Calculated properties

Formula	Symmetry	Functional	m_pol (holes) [m₀]
Sr3AlP3	Cmce	r2SCAN+rVV10 and r2SCAN	1.6
tetragonal Ag2ScInS4	I-4	r2SCAN	3.6
wulfenite (PbMoO4)	I41/a	r2SCAN	4.9
defect chalcopyrite HgGa2S4	-	r2SCAN	1.8
AgInSiS4	I-4	r2SCAN	1.5
monoclinic Ag2Ga2TeSe3	C2	r2SCAN+rVV10 and r2SCAN	0.34
rhombohedral PtS2	R-3m	r2SCAN+rVV10 and r2SCAN	1.5
tetragonal Zr2RuPdBi2	I-42d	r2SCAN	0.61
orthorhombic Sr2ScGaS5	Cmc21	r2SCAN	2.6
tetragonal Al2SiTe	I-42d	r2SCAN+rVV10 and r2SCAN	0.41
monoclinic SrRh2(SeO3)4	P2/m	r2SCAN	9.1
MgTiNi2Sb2	I-42d	r2SCAN	0.80